Simulation summary

| Compound | Case | Theory | Remark | a_iso(⁶⁷Zn) [MHz] | Principal ⁶⁷Zn hyperfine coupling constant of smallest magnitude [MHz] | ⁶⁷Zn hyperfine tensor eigenvalue of second-largest magnitude [MHz] | Zinc-67 principal hyperfine parameter A of largest magnitude [MHz] |
|---|---|---|---|---|---|---|---|
| amorphous InGaZnO4 (cooled at 3 K/ps) | Zn atom (neighbours O at 1.92, 1.96, 1.99 and 2.20 Å; H at 1.68 Å; nearest metal Ga at 2.99 Å; 1.68 Å from the defect) at interstitial H (charge 0; as H on metal; nearest metals Zn at 1.7 Å, Ga at 2.1 Å, Ga at 2.6 Å, In at 2.9 Å and In at 3.3 Å) | DFT (r2SCAN) | a learned potential made the glass; the structure isn't a minimum in HSE06; the isotropic part lacks core polarization; this form is never the stable one in HSE06 | -63.5 | -44.8 | -59.0 | -86.6 |